PBEsol on HSE06 bands+SOC predicts that BaInAs in P3m1 has a mean mobility of electrons over crystal directions at 300 K of 64.56 cm² V⁻¹ s⁻¹, a mobility of electrons within the basal plane at T = 300 K of 75.44 cm² V⁻¹ s⁻¹, an electron mobility along the c axis at 300 K of 42.80 cm² V⁻¹ s⁻¹, a hole mobility μh at 300 K (averaged over directions) of 204.6 cm² V⁻¹ s⁻¹, a basal-plane hole mobility at 300 K of 190.4 cm² V⁻¹ s⁻¹ and a c-axis μp at 300 K of 232.9 cm² V⁻¹ s⁻¹.
r²SCAN predicts that Pb₂AcAgSe₄ in I4/mmm, no. 139 (remark: without LO-TO splitting) has a highest-frequency Γ mode without LO–TO splitting of 159 cm-1.
LDA gives germanium monoxide in Imm2, no. 44 (under 2 GPa pressure) (remark: without LO-TO splitting) a highest-frequency Γ mode without LO–TO splitting of 578 cm-1.
HSE gives LaNiCuSi2 in I-4m2 a mean atomic volume of 16.6 Å3/atom.
r²SCAN predicts that Ga₄B₃Sb₇ in R3m, no. 160 (remark: doubtful; metallic, and in good metals electrons carry most of the heat; the lattice part leaves out scattering by electrons, so may be too high) has a Tr(κL)/3 at 300 K of 24.98 W m-1 K-1, a κph(300 K) perpendicular to the c axis of 27.85 W m-1 K-1 and a lattice thermal conductivity (κxx + κyy + κzz)/3 at 300 K with one isotope per element of 25.95 W m-1 K-1.
SCAN gives Pt₄Mo in I4/m, no. 87 (under biaxial strain of -0.5% in the (001) plane) a density of states within about 0.2 eV of the Fermi energy of 0.927 states/eV per atom.
MACE-MPA-0+D3(BJ) (machine-learned potential) predicts that Ti₂Sr₂Ba₂Te₇Se in P1, no. 1 (under 2 GPa pressure) has a mean atomic volume of 32.4 Å3/atom.
LDA gives AuPt₇ in Fm3̄m, no. 225 a computed band gap of 0.00 eV.
GGA-PBEsol predicts that K₃GeSe₃ in C2/m, no. 12 (under biaxial strain of -3.6% in the (010) plane) has a strain energy per atom of 11.87 meV/atom and an avg. in-plane stress (+ = tension) of -1.825 GPa.
HSE gives ZnAg₂SiSTe₃ in Cm, no. 8 (in the Ag₂CdSiSTe₃ lattice) a computed band gap of 0.88 eV.
r²SCAN predicts that BTaO4 in I41/amd (remark: without LO-TO splitting) has a highest-frequency Γ mode without LO–TO splitting of 1004 cm-1.
rVV10 gives NiPd₄ in Immm, no. 71 a net magnetic moment μ of 0.47 Bohr magnetons per atom.